Computed values

GGA-PBEsol gives CuS4ScZn2 (space group #121) an enthalpy of formation of -1.0 eV atom⁻¹. revPBE predicts that Zr3N4 (zirconium(IV) nitride) (space group #227) has an enthalpy of formation of -1.6 eV atom⁻¹. AM05 predicts that P4Ta (space group #123) has an enthalpy of formation of -0.3 eV atom⁻¹. r²SCAN gives As2GaIn4Sb3 (space group #8) an enthalpy of formation of -0.3 eV atom⁻¹. GGA-PBEsol gives LiZnNbO4 (lithium zinc niobate) (space group #91) an enthalpy of formation of -2.3 eV atom⁻¹. SevenNet-l3i5 (machine-learned potential) gives ZrTiO4 (zirconium titanate) (space group #31) an enthalpy of formation of -3.1 eV atom⁻¹. Experimentally, ZrTiO4 (Pbcn) has a formation enthalpy of -2024.1 kJ/mol (298 K). GGA-PBEsol predicts that Fe2SeO6 (space group P42/mnm) (remark: not the ground state) has an enthalpy of formation of -1.0 eV atom⁻¹. MACE-MPA-0 (machine-learned potential) predicts that CoFe2Mn (space group #74) has an enthalpy of formation of 0.0 eV atom⁻¹.